Task: estimate the binary-encounter-Bethe (BEB) theory on Hartree-Fock orbitals with an ωB97M-V threshold result for gaseous GeH2(OMe)2 (name: dimethoxygermane) (remark: not checked against measurements).
Answer: 100 eV total electron ionisation (EI) cross-section 12.2 Å², 200 eV total electron ionisation (EI) cross-section 9.93 Å², 500 eV total electron ionisation (EI) cross-section 5.93 Å² and 1000 eV total electron ionisation (EI) cross-section 3.62 Å²

Q: What does HSE06-D3(BJ)//r2SCAN+rVV10 give for the reaction [C5H7O2]* + Hf(NEtMe)4 → NEtMe* + [C5H7O2]Hf(NEtMe)3 (Hf(NEtMe)4 = tetrakis(ethylmethylamido)hafnium) at a full inhibitor layer of acetylacetone (enol) (bound by Hacac + NH2* → C5H7O2* + NH3; 3.4 per nm²), less one molecule per cell, on a-Si₃N₄ slab terminated by NH₂ (4.3 nm⁻²) and NH (4.3 nm⁻²) (1.16 nm² periodic slab model) (remark: not checked against measurements; crowded by its periodic images; from a constrained structure, not a true saddle; its edge-sharing tetrahedra may be unusually reactive; one patch of a glass that a learned potential made; the slab has a lower form)?
A: The E_a from the adsorbed state is 4.22 eV.

Q: What does optB88-vdW//rev-vdW-DF2 give for the reaction CN* → C* + N* on Al-terminated γ-TiAl(110) (remark: the same calculation in rev-vdW-DF2 missed its lab check)?
A: The activation barrier relative to the adsorbed reactant is 0.79 eV.

Q: What does r2SCAN+rVV10//rev-vdW-DF2 give for the elementary step Al(CH₃CH(CH₂)CH₃)3Cl* + Rh(CO)₂* → Al(CH₃CH(CH₂)CH₃)2Cl* + Rh(CH₃CH(CH₂)CH₃)(CO)₂* on the mixed Al/Rh termination of RhAl(110) (remark: this method puts whole depositions too far uphill; an adsorbate has partly split)?
A: The reaction energy with each species adsorbed separately is -0.76 eV.

Q: What does scalar-relativistic CCSD(T) give for a pair of neutral Na and Ge atoms in vacuum (lowest electronic state found, head-on collision, vs. center-of-mass energy) (remark: not checked against measurements)?
A: The apsis of the collision at 1000 eV is 0.4435 Å and the apsis of the collision at 3000 eV is 0.2922 Å.

Q: What does scalar-relativistic r2SCAN give for a pair of neutral Br and Lu atoms in vacuum (energetically lowest electronic state obtained)?
A: The ε_HOMO(R = 0.8 Å) is -2.99 eV, the ε_HOMO(R = 0.9 Å) is -3.67 eV, the ε_HOMO(R = 1 Å) is -3.97 eV, the ε_HOMO(R = 1.1 Å) is -3.62 eV, the ε_HOMO(R = 1.2 Å) is -3.71 eV and the ε_HOMO(R = 1.3 Å) is -3.75 eV.

Q: What does transition-state theory on r2SCAN+rVV10 give for one Xe atom in non-crystalline Si₄O₅N₂ (remark: not checked against measurements; a learned potential made the glass; uncertain by an order of magnitude or more; a real film may be far more permeable)?
A: The 5-cell median of log₁₀ permeability at 25 °C in the dilute limit, with permeability in mol·m/(m²·s·Pa) is -92.1, the 5-cell median of log₁₀ permeability at 200 °C in the dilute limit, with permeability in mol·m/(m²·s·Pa) is -63.4, the 5-cell median of log₁₀ permeability at 400 °C in the dilute limit, with permeability in mol·m/(m²·s·Pa) is -48.8 and the 5-cell median of log₁₀ permeability at 900 °C in the dilute limit, with permeability in mol·m/(m²·s·Pa) is -34.1.

Task: estimate the r2SCAN+rVV10 result for the etch step (*Si)GeCl3 + HCl(g) → *SiH + GeCl4(g) (HCl breaking the last Ge-Si back bond) on Si(111) surface with each topmost Si atom bonded to one H atom (lateral cell size: 1.15 nm²).
Answer: Ge-Cl distance at the transition state (a bond that the reaction forms) 2.56 Å, Si-H distance at the transition state (a bond that the reaction forms) 1.82 Å, scissile Cl–H bond length in the transition structure 1.78 Å, scissile Ge–Si bond length in the transition structure 2.87 Å and TS imaginary frequency (lower bound) 937 1/cm

Q: What does HSE06 on r2SCAN+rVV10 geometries give for a free-standing (110) slab of tetragonal (P42/nmc) Hf₀.₅Zr₀.₅O₂ with 6 cation layers (1 NH₃ adsorbed on each side of the slab per 26 Å² cell, Hf and Zr on alternating planes, indexed to a 3.6 × 3.6 × 5.2 Å bulk cell) (remark: not checked against measurements; it may have no barrier to the lower form; only metastable)?
A: The surface formation energy (mean of both faces, relative to the crystal and free NH3 at 0 K) is 1.18 J/m2, the E_rel w.r.t. monoclinic P21/c bulk and NH₃(g) at 0 K is 445.5 meV per cation and the adsorption energy per NH₃ relative to the bare film (negative if favorable) is -1.040 eV.

Q: What does r2SCAN+rVV10 give for initially bare AlN(10-10), after replacing 3.2 N per nm² by 3 Br each (0.93 nm² cell) (remark: a rebuilt layer, which a real surface needn't reach)?
A: The avg. Bader partial charge, added Br on 2 Al is -0.81 e and the mean Br-Al bond length for added Br bonded to 2 Al is 2.501 Å.

Q: What does vdW-DF2 give for MoO₂Cl₂/Rh(111), clean surface (molecular adsorption, coverage 1.01 nm⁻²) (remark: at best metastable, as a reacted form is lower in r2SCAN+rVV10)?
A: The minimum Mo-Rh distance between adsorbate Mo and surface Rh is 2.77 Å.

Task: estimate the r2SCAN-D4/SMD//B3LYP-D4 result for the aqueous Al(OH)₂(H₂O)-NHAl(OH)₂(H₂O) + HF₂⁻ reaction (Al–N cleavage, AlN cluster model) (with 3 extra explicit water molecules and 1 M etchant, route where the new group first attaches to the metal) (remark: this method missed its lab check; the change with temperature is unreliable; the metal has fewer neighbors than in many solids, so may react far more easily than its film; the metal may hold too few waters; ωB97M-V's barriers on metals are below measured ones; forms with a further bridge, which can be much lower, were left out).
Answer: lg(k/s⁻¹) per bond from Eyring theory at 80 °C and c(etchant) = 1 mol/L 6.6

Q: What does optB88-vdW//r2SCAN+rVV10 give for an inhibitor layer of benzotriazole (bound by benzotriazole + OH* → C6H4N3* + H2O) on amorphous SiO2 with 4.1 OH per nm² (1.45 nm² cell) (remark: r2SCAN+rVV10 missed its lab check on layers' densities and losses; one patch of a glass that a learned potential made; the slab has a lower form)?
A: The coverage-dependent reaction energy per added molecule (0 to 0.7 molecules per nm²) is -0.05 eV and the coverage-dependent reaction energy per added molecule (0.7 to 1.4 molecules per nm²) is 0.00 eV.

Task: estimate the optB88-vdW//rev-vdW-DF2 result for the surface reaction BHN(CH₃)₂_ads → N(CH₃)₂_ads + BH_ads over W(110) (remark: the same calculation in rev-vdW-DF2 missed its lab check).
Answer: activation barrier relative to the adsorbed reactant 1.23 eV

Q: What does HSE06 on r2SCAN geometries give for an O atom (bonded to 2 Ga and 1 Zn; 2.88 Å from the defect) at an O vacancy holding one H (charge +1; as H on metal; the missing O was bonded to 1 In, 1 Ga and 1 Zn; nearest metals Ga at 1.7 Å, Zn at 2.0 Å, In at 2.3 Å, Ga at 2.8 Å and Ga at 3.3 Å) in underdense amorphous InGaZnO₄ of density 5.53 g/cm³ (remark: such values missed their lab check; a learned potential made the glass; includes a lasting rearrangement of the glass)?
A: The ¹⁷O quadrupolar coupling constant C_Q is 6.09 MHz.

Q: What does scalar-relativistic ωB97M-V give for a pair of neutral Be and Ni atoms in vacuum (lowest electronic state found, head-on collision, vs. center-of-mass energy) (remark: not checked against measurements)?
A: The apsis of the collision at 1000 eV is 0.2917 Å and the apsis of the collision at 3000 eV is 0.177 Å.

Q: What does HSE06 on r2SCAN geometries give for an O atom (bonded to 1 In and 2 Ga; 3.79 Å from the defect) at an O vacancy holding one H (charge -1; as H on metal; the missing O was bonded to 2 In and 1 Zn; nearest metals In at 1.7 Å, In at 2.1 Å, Zn at 2.1 Å, In at 3.4 Å and In at 3.5 Å) in amorphous InGaZnO_x (In/Ga/Zn molar ratio 4/2/3) (remark: such values missed their lab check; a learned potential made the glass; metals trap two of the electrons, and in HSE06 such forms are almost never as stable as charge +1)?
A: The ¹⁷O quadrupolar coupling constant C_Q is 3.95 MHz.

Task: estimate the LDA on r2SCAN+rVV10 geometries result for Ta in place of Ga at the 180° domain wall on (10-10) in wurtzite GaN (the zigzag inversion boundary IDB*, charge +2, one defect per 99 Å² of wall) (remark: not checked against measurements; uncorrected for its images' field, which can attract the wall).
Answer: defect–wall interaction energy, with attraction counted as positive 0.204 eV and magnitude of the defect energy difference between the two domains 0.000 eV

Q: What does scalar-relativistic LDA give for a pair of neutral S and In atoms in vacuum (most stable electronic state found, E = 0 for the dissociated atoms) (remark: not checked against measurements)?
A: The energy relative to the separated atoms at R = 0.25 Å is 8308.7 eV, the energy relative to the separated atoms at R = 0.3 Å is 5538.8 eV, the energy relative to the separated atoms at R = 0.35 Å is 3820.4 eV, the energy relative to the separated atoms at R = 0.4 Å is 2675.1 eV, the energy relative to the separated atoms at R = 0.5 Å is 1425.7 eV and the energy relative to the separated atoms at R = 0.6 Å is 834.9 eV.

Task: estimate the PBEsol on r2SCAN geometries result for Be on Ga's site at the extrinsic stacking fault on (0001) in GaN (P6₃mc) (net charge -1 e) (remark: not checked against measurements).
Answer: dopant segregation energy at the site closest to the fault plane, taken from the side of the polar fault with the lower dopant energy, negative values meaning segregation is favored 0.180 eV and minimum segregation energy over sites near the planar fault, for the side of the polar fault on which the defect has the lower energy, negative if bound to the fault 0.018 eV

Task: estimate the LDA on r2SCAN+rVV10 geometries result for a shorted capacitor of tetragonal (P4mm) BaTiO3 (001) between Au(001) electrodes (17 cation planes thick, ending in TiO2, fcc Au strained to fit the film, abrupt single-domain model) (remark: the same calculation in r2SCAN+rVV10 missed its lab check; sensitive to the k-mesh; carriers spilled into the film in r2SCAN+rVV10, so barriers and fields reflect a pinned band edge, not the interface; includes any change in the interface's bonding).
Answer: change in electron Schottky barrier height on polarization reversal (P away from minus toward the electrode) 0.14 eV

Task: estimate the ωB97M-V//ωB97X-D3(BJ) result for the gas-phase dissociative ionization e⁻ + InMe3(py) → InMe2(py)⁺ + CH3 + 2 e⁻ (py: pyridine) (remark: not checked against measurements).
Answer: thermochemical onset at 0 K 7.56 eV

Q: What does HSE06 give for a V_O–2H complex near the a-SiO₂/a-InGaZnO₄ interface in model 2 (distance from interface 1 into the amorphous SiO₂: 1.7 Å) (remark: one site in one model; not checked against measurements)?
A: The E_b (positive = bound) vs. 2 isolated interstitial H atoms 5.0 Å into a-SiO₂, E_F at the CBM of a-InGaZnO₄ is 2.54 eV.

Task: estimate the harmonic transition-state theory on optB88-vdW//rev-vdW-DF2 result for the surface reaction CH₃CH₂O_ads → CH₃CHO_ads + H_ads on single-crystal Ru(0001) (remark: the same calculation in rev-vdW-DF2 missed its lab check on barriers).
Answer: log10 of the forward rate constant in s⁻¹ at 200 °C 5.5, log10 of the forward rate constant in s⁻¹ at 300 °C 6.8, log10 of the forward rate constant in s⁻¹ at 400 °C 7.7 and lg(k_rev/s⁻¹) at 300 °C, site-normalised, unit coverages 6.8